With PBEsol+DMFT, we obtain for Cu1 F6 Rh1 (space group No. 148) a largest paramagnetic-state d-shell local moment at long times of 0.944 Bohr magnetons and a largest instantaneous d-electron local moment of 1.334 Bohr magnetons. With HSE, we obtain for Am2 As1 P1 (space group No. 123) a calculated bandgap energy of 0.00 eV. With GGA-PBEsol, we obtain for Al1 Ga1 In2 S2 Se1 Te1 (space group No. 6) a hole eff. mass (directional harmonic avg.) of 0.533 m_0, a G_VRH of 20.64 GPa, a modulus of elasticity (Hill average) of 50.50 GPa, a maximum phonon frequency at Γ (simulation cell) of 369.1 cm-1, a Poisson's ratio (Voigt–Reuss–Hill average) of 0.223 and a longitudinal wave speed c_L in a polycrystal of 3.359 km s⁻¹. With HSE, we obtain for a neutral Si vacancy in Cs2ZnSi (space group Cmcm) (32-atom cell) (remark: doubtful: a hybrid seldom loses a moment, so this one has probably kept a false state from its start) a calculated widest DOS gap near the Fermi level E_F of 0.394 eV, a net spin magnetic moment per cell of 0.000 Bohr magnetons and a largest local spin magnetic moment μ_spin of 0.000 Bohr magnetons. With r²SCAN, we obtain for a Mg(Ca) center (next to 8 Au, 4 Bi and 2 Ca) in Au3 Bi1 Ca2 (space group No. 191) (8.33% Mg-doped) (remark: doubtful) a DOS near E_F (about ±0.4 eV) of 0.309 states/eV per atom. With LDA, we obtain for Nb2W2S7Te (space group P3m1) a DOS near E_F (about ±0.4 eV) of 0.439 states/eV per atom. Calculations on Ni1 S6 Ti3 (space group No. 148) with r2SCAN+rVV10 yield a DOS near E_F (about ±0.2 eV) of 0.347 states/eV per atom. With HSE, we obtain for Co1 Ni2(010) surface (space group No. 15) (11.0 Å thick film) a magnetization M of 1.23 μ_B/atom. With LDA, we obtain for O2 Te1(100) surface (space group No. 46) (10.4 Å thick film) (remark: doubtful: the cells may differ in a second way, such as a distortion that only some of them made, so their differences needn't come from the stated change) a VBM depth below vacuum of 7.04 eV. Calculations on Mo1 Pd7(100) surface (space group No. 139) (3.9 Å thick film) with r²SCAN yield a surface energy σ of 1.81 J m-2. Calculations on Mg1 Sb2 Zr1(101̄0) surface (space group No. 164) (14.1 Å thick film) with r2SCAN+SOC yield a DOS near E_F (about ±0.2 eV) of 0.308 states/eV per atom. With PET-OMat-S (machine-learned potential), we obtain for a neutral Baᵢ center in Al1 Ba2 (space group No. 139) (aluminum-rich, 27 atoms/cell) an energy of formation of 2.57 eV.